DFT results

cleavage of adsorbed cyclo[CH(SiI₂)CHCHCHCH] into adsorbed cyclopentadienyl and adsorbed SiI₂ on the mixed Co/Si-terminated CoSi₂(110) surface by optB88-vdW//rev-vdW-DF2 (remark: the same calculation in rev-vdW-DF2 missed its lab check; further bonds break past the saddle) → activation barrier from the adsorbed reactant 0.76 eV
a single S adatom on Zr(0001) by transition-state theory on r2SCAN+rVV10 (remark: this method missed its lab check on barriers; the slab's magnetism may be an artefact; the prefactor is assumed, and may be tenfold off) → rate per path of hopping in the easiest direction (25 °C) 8.7e+08 s⁻¹, rate per path of hopping in the easiest direction (100 °C) 6.5e+09 s⁻¹, rate per path of hopping in the easiest direction (250 °C) 6.9e+10 s⁻¹, rate per path of hopping in the easiest direction (400 °C) 2.8e+11 s⁻¹
IrSi in Pnma, Ru-for-Ir substitution by optB86b-vdW on r2SCAN geometries (remark: not checked against measurements) → solution energy (against bulk Ru and bulk Ir) 0.37 eV
ScAl in Pm3̄m, Ge diffusion by exchange with a vacancy, from Ge_Sc plus V_Sc, ground-state pair has Ge moved to the Al sublattice, rich-limit chemical potentials from the elements or vanishing vacancy formation energy, competing compounds neglected by optB86b-vdW on r2SCAN geometries (remark: the same calculation in r2SCAN missed its lab check; an upper bound; diffusion in real samples may be far faster) → activation energy of diffusion with equilibrium vacancies (Sc-rich) 1.88 eV, activation energy of diffusion with equilibrium vacancies (Al-rich) 0.93 eV
clean cobalt (0001) surface, reaction WF5* → WF4* + F* (further dissociation; following WF6 → WF5* + F*; the grafted W is bonded to five Co of the surface), in-plane supercell area 0.84 nm² by rev-vdW-DF2//r2SCAN+rVV10 (remark: not checked against measurements) → activation barrier 0.11 eV, reverse barrier 0.36 eV
a-Al₃O₃N, reaction Al-O + HBr → Al-Br + H-O of one molecule with one Al-O bond, at one 1.93 Å bond selected for low product energy, attacked Al coordinated by 5 O, leaving O by 3 Al, Al–O–Al angles of 113° and 124° to the breaking bond by r2SCAN+rVV10 (remark: this method missed its lab check on reaction energies; a learned potential made the glass; other bonds change too; the search is unsure in glasses with a metal; the molecule falls apart with no barrier) → reaction energy (from the free gas and the empty glass, negative if favourable) 0.78 eV
adsorbed CH₂CHCHCCH₂ → adsorbed CH₂CCHCCH₂ + adsorbed H on η2-CuAl(001) with Al/Cu termination, lattice axes labelled so that b < c < a by optB88-vdW//rev-vdW-DF2 (remark: not checked against measurements) → reaction energy (each species adsorbed separately) 0.58 eV
amorphous In-Ga-Zn oxide (In:Ga:Zn = 3:1:1), Zn atom (with a share of the trapped electrons; neighbours O at 1.98, 2.02 and 2.06 Å; nearest metal In at 2.55 Å; 1.66 Å from the defect) at an O vacancy holding one H (charge -1; as H on metal; the missing O was bonded to 2 In and 2 Zn; nearest metals Zn at 1.7 Å, In at 1.9 Å, Zn at 2.2 Å, In at 2.4 Å and Zn at 3.3 Å) by r2SCAN meta-GGA (remark: such values missed their lab check; a learned potential made the glass; it may ionize in a larger cell; metals trap two of the electrons, and in HSE06 such forms are almost never as stable as charge +1) → quadrupole coupling C_Q of ⁶⁷Zn 11.4 MHz, field-gradient asymmetry η 0.87
elementary step *HCN → *CH + *N on tetragonal-phase MoSi₂(110) with mixed Mo/Si termination by rev-vdW-DF2 (remark: not checked against measurements) → reaction energy (each species adsorbed separately) -1.21 eV
non-crystalline In–Ga–Zn oxide with [In]:[Ga]:[Zn] = 10:1:1, O atom (bonded to 3 In and 1 Ga; to 2 In and 1 Ga without the defect; 2.65 Å from the defect) at interstitial H (charge -1; as a hydroxyl; nearest metals Ga at 2.4 Å, In at 2.6 Å, In at 2.7 Å, In at 2.7 Å and In at 3.2 Å) by HSE06 on r2SCAN geometries (remark: such values missed their lab check; a learned potential made the glass; metals trap two of the electrons, and in HSE06 such forms are almost never as stable as charge +1; includes a lasting rearrangement of the glass) → quadrupole coupling C_Q of ¹⁷O 3.15 MHz
ligand-exchange equilibrium [Sb(OH)₆]⁻ + H₃PO₄ ⇌ [Sb(H₂PO₄)(OH)₅]⁻ + H₂O in water, ligand, in any protonation state: phosphate by r2SCAN-D4/SMD//B3LYP-D4 with no outer waters (remark: not checked against measurements, and ωB97M-V/SMD's mean absolute error on binding constants is 9.3 log units) → log10 of the equilibrium constant at 25 °C 8.1
non-crystalline In–Ga–Zn oxide with [In]:[Ga]:[Zn] = 1:1:4, O atom (neighbours Zn at 1.96 Å (which has 4 O), Zn at 2.04 Å (4 O), Zn at 2.05 Å (4 O), In at 2.14 Å (5 O); 2.43 Å from the defect) at an O vacancy (charge +2; the missing O was bonded to 1 In and 3 Zn; nearest metals Zn at 1.8 Å, Zn at 2.0 Å, Zn at 2.2 Å, In at 2.4 Å and Ga at 3.5 Å), 1 eV broadening applied, energy calibrant: measured ZnO peak by r2SCAN with a full core hole (remark: such values missed their lab check; a learned potential made the glass) → onset of the O K-edge absorption (where the cross-section reaches 0.25 Mb) 531.87 eV, centroid of the O K-edge absorption (over 528 to 548 eV) 538.51 eV, peak energy of the O K-edge absorption (1st of 2 peaks) 535.0 eV, peak energy of the O K-edge absorption (2nd of 2 peaks) 542.7 eV
amorphous In-Ga-Zn oxide (In:Ga:Zn = 3:1:2), O atom (bonded to 1 In, 1 Ga and 1 Zn; 3.44 Å from the defect) at an O vacancy with one H 4.0 Å away (charge -1; as H on metal; the missing O was bonded to 2 In and 2 Zn; the metals nearest to the vacant site are In at 1.3 Å, In at 1.7 Å, In at 2.8 Å, Zn at 3.8 Å and Ga at 3.8 Å) by r2SCAN meta-GGA (remark: such values missed their lab check; a learned potential made the glass; metals trap two of the electrons, and in HSE06 such forms are almost never as stable as charge +1) → quadrupole coupling C_Q of ¹⁷O 5.93 MHz, field-gradient asymmetry η 0.77
interstitial H in amorphous In2O3 (in cells of 150 atoms) by DD-PBE0 + transition-state theory with r2SCAN prefactors (remark: a learned potential made the glass; the activation energy is too high, to judge by measurements on In-Ga-Zn oxides) → standard deviation over samples of the activation energy of the defect's diffusivity (charge +1, 100 to 400 °C) 0.15 eV
rearranged form of bare monoclinic HfO2(001), then modified (O replaced by 2 F: 11.4 per nm²), recoil ejection of HfF from the surface, kick along the outward normal to the group HfF as a whole with ligands that it shared with its neighbours, which has 3 Hf-O, 3 Hf-F and 1 F-Hf bonds to the surface and whose Hf lies 1.41 Å below the highest atom, 1.06 nm² cell at 0 K by RPBE on r2SCAN geometries (remark: not checked against measurements) → frozen-atom removal energy (to take neutral HfF far away with every atom frozen) 19.75 eV
AlH(CH₃)₂ on Al-terminated Al₃Ti(110) with a preadsorbed CH₃ density of 8.6 × 10¹⁴ cm⁻², slab cell with a surface area of 1.4 nm² by RPBE//rev-vdW-DF2 (remark: the same calculation in rev-vdW-DF2 missed its lab check on clean surfaces; an adsorbed state may be short-lived; the layer has a lower arrangement that the search missed; the layer is metastable) → adsorption energy (negative if bound) 0.07 eV
fcc Ir Σ27 (1 4̄ 1)/(1̄1 4̄ 5) asymmetric grain boundary (θ = 35.4°) with interstitial O, position 40 in the MLIP stability order of 123 sites (most stable = 1), coverage of 1.06 solute atoms per nm² by GGA-PBEsol (remark: not checked against measurements; the solute changed the boundary's structure) → segregation energy from its most stable site in bulk Ir (negative if bound) -1.31 eV
4H-SiC in P6₃mc, missing Si atom adjacent to an As-for-Si substitution, lowest-energy structure taken separately for each charge by HSE06 hybrid DFT (remark: not checked against measurements) → change in formation energy at a hydrostatic volume change of -1.5% (charge -2, Fermi level at the valence band top) 122 meV, change in formation energy at a hydrostatic volume change of +1.5% (charge -2, Fermi level at the valence band top) -132 meV, change in formation energy at -2% biaxial strain in the (001) plane (charge -2, Fermi level at the valence band top) 46 meV, change in formation energy at +2% biaxial strain in the (001) plane (charge -2, Fermi level at the valence band top) -547 meV, change in formation energy at -1% strain under uniaxial stress along [100] in the most favourable orientation (charge -2, Fermi level at the valence band top) -109 meV, change in formation energy at +1% strain under uniaxial stress along [100] in the most favourable orientation (charge -2, Fermi level at the valence band top) -166 meV
single Cr adatom on suspended single-layer 1H-MoS₂ containing one S vacancy in its upper face, at 2% biaxial tension, adatom arriving from the upper side, at its relaxed position, 80-atom periodic layer by r2SCAN+rVV10 → highest filled level relative to the vacuum (on the atom's side) -5.55 eV, lowest empty level relative to the vacuum (on the atom's side) -4.93 eV
TiN in Fm3̄m, ordered P-for-N substitution (1 per 8 N sites), neutral Ti8N7P cell of symmetry Fm-3m, in tension along [100], other stresses relaxed by GGA-PBEsol (remark: not checked against measurements; earlier instabilities weren't tested; the pure host has one before its peak) → ideal tensile strength (first peak of the true stress) 31.9 GPa, engineering tensile strain at the peak stress 15 %, change in the ideal tensile strength from the pure host's -4.1 %
the reaction CH3CH* + O* → CH3C* + OH* on Pt(111) by harmonic transition-state theory on rev-vdW-DF2 (remark: this method missed its lab check on barriers; the path may rise further; only an estimate, as no saddle converged) → log10 of the forward rate constant in s⁻¹ (200 °C, per site at unit coverages) 0.9, log10 of the forward rate constant in s⁻¹ (300 °C, per site at unit coverages) 2.9, log10 of the forward rate constant in s⁻¹ (400 °C, per site at unit coverages) 4.4, log10 of the backward rate constant in s⁻¹ (300 °C, per site at unit coverages) -4.2
amorphous Ga-Zn oxide (Ga:Zn = 1:1), O atom (bonded to 1 Ga and 3 Zn at 1.92 to 2.18 Å), defect-free, quenched sample 4 by HSE06 on r2SCAN geometries (remark: such values missed their lab check; a learned potential made the glass) → quadrupole coupling C_Q of ¹⁷O -2.57 MHz
hexagonal La₂O₃(0001) hydroxylated to 10.0 OH groups per nm², band of the O-H stretch of OH bonded to three La (3 modes per cell) at the reacting site after the step O-H* + MoO2Cl2 → O-MoO2Cl* + HCl, 1.2 nm² per periodic cell by r2SCAN+rVV10 (remark: such values missed their lab check in r2SCAN+rVV10; one of several forms of this termination; the product may have lower forms) → harmonic wavenumber of the band's lowest mode 3777 cm-1, harmonic wavenumber of the band's highest mode 3798 cm-1, harmonic wavenumber (as seen by a field normal to the surface) 3787 cm-1, harmonic wavenumber (as seen by a field parallel to the surface) 3779 cm-1
non-crystalline In–Ga–Zn oxide with [In]:[Ga]:[Zn] = 1:4:1, Zn atom (neighbours O at 1.95, 1.97, 2.06 and 2.08 Å; nearest metal Ga at 3.05 Å; 3.1 Å from the defect) at an O vacancy (charge +2; the missing O was bonded to 1 In, 1 Ga and 1 Zn; nearest metals Ga at 2.0 Å, Zn at 2.3 Å, In at 2.8 Å, Ga at 3.1 Å and Zn at 3.1 Å) by HSE06 on r2SCAN geometries (remark: such values missed their lab check; a learned potential made the glass; includes a lasting rearrangement of the glass) → quadrupole coupling C_Q of ⁶⁷Zn 22.7 MHz, field-gradient asymmetry η 0.75